Calculated properties

Calculations on CsThI2Cl3 in Imma with HSE06 yield a calculated minimum vertical gap between the valence and conduction bands of 4.19 eV.